## LaFeNb$_{2}$O$_{7}$Cl (P4/mmm)
DFT-r2SCAN results
electronic DOS in a window of about ±0.4 eV centered on the Fermi energy: 0.126 states/eV per atom
DOS spin polarization near E$_{F}$: -71.14 %
maximum atom-resolved spin moment: 3.660 Bohr magnetons

## Fe$_{8}$Si (I4/mmm), moments aligned ferromagnetically
DFT-PBEsol results
electronic DOS in a window of about ±0.4 eV centered on the Fermi energy: 1.380 states/eV per atom
DOS spin polarization near E$_{F}$: 3.81 %
G$_{VRH}$: 149.4 GPa
Young's modulus (Voigt–Reuss–Hill average): 355.9 GPa
elastic stiffness c11: 406.1 GPa
elastic stiffness c12: 57.62 GPa

## VPdPt (Pmmn)
r2SCAN+SOC results
electronic DOS in a window of about ±0.4 eV centered on the Fermi energy: 0.741 states/eV per atom

## Ti4MoGeSi2 (Imm2)
HISS results
electronic DOS in a window of about ±0.4 eV centered on the Fermi energy: 0.421 states/eV per atom

## Ni$_{2}$Au$_{4}$Cu$_{3}$Sn$_{3}$ (P3m1)
DFT-r2SCAN results
remark: doubtful: the cells may differ in a second way, such as a distortion that only some of them made, so their differences needn't come from the stated change
electronic DOS in a window of about ±0.4 eV centered on the Fermi energy: 0.430 states/eV per atom

## W$_{3}$VSe$_{3}$Te$_{5}$ (P3m1)
DFT-r2SCAN results
electronic DOS in a window of about ±0.4 eV centered on the Fermi energy: 0.124 states/eV per atom
DOS spin polarization near E$_{F}$: 22.45 %
maximum atom-resolved spin moment: 1.190 Bohr magnetons

## Hf3GeN2 (P63/mmc)
SOGGA11 results
electronic DOS in a window of about ±0.4 eV centered on the Fermi energy: 0.335 states/eV per atom

## Zr3PO (R3), R3 order with 62% unlike pairs
DFT-r2SCAN results
electronic DOS in a window of about ±0.4 eV centered on the Fermi energy: 0.490 states/eV per atom
energy relative to the R$\bar{3}$ ordering with 25% unlike pairs: 35.03 meV atom⁻¹

## Sn$_{3}$Bi$_{2}$Se$_{3}$Te$_{3}$ (C2/m)
OFR2 results
electronic DOS in a window of about ±0.4 eV centered on the Fermi energy: 0.299 states/eV per atom

## CaFeRhP2 (F222), I-4m2 order
HSEsol results
electronic DOS in a window of about ±0.4 eV centered on the Fermi energy: 0.228 states/eV per atom

## Sr$_{3}$Ru$_{2}$Se$_{7}$ (I4/mmm)
DFT-r2SCAN results
electronic DOS in a window of about ±0.4 eV centered on the Fermi energy: 0.699 states/eV per atom

## VNiAs (Pnma), uniaxially strained by +3% along [100], zero transverse strain
DFT-r2SCAN results
electronic DOS in a window of about ±0.4 eV centered on the Fermi energy: 0.620 states/eV per atom
energy relative to the unstrained structure: 8.419 meV atom⁻¹
applied uniaxial stress (σ > 0 for tension): 6.877 GPa

## Hf$_{3}$TiC$_{2}$S$_{2}$ (P$\bar{3}$m1), ε$_{biax}$ = +2.4% in the (0001) plane
OFR2 results
remark: doubtful: the average over energy may be far from the value at the Fermi level itself, and can even change the other way
electronic DOS in a window of about ±0.4 eV centered on the Fermi energy: 0.252 states/eV per atom

## GdCu$_{2}$O$_{4}$ (I4$_{1}$/a)
vdW-DF-cx+U results
electronic DOS in a window of about ±0.4 eV centered on the Fermi energy: 0.395 states/eV per atom
DOS spin polarization near E$_{F}$: 20.39 %
maximum atom-resolved spin moment: 6.861 Bohr magnetons

## TaW$_{3}$S$_{5}$Te$_{3}$ (Pm)
optB86b-vdW results
electronic DOS in a window of about ±0.4 eV centered on the Fermi energy: 0.378 states/eV per atom

## FeCuSi (Cmcm)
DFT-PBEsol results
electronic DOS in a window of about ±0.4 eV centered on the Fermi energy: 0.558 states/eV per atom
maximum atom-resolved spin moment: 1.536 Bohr magnetons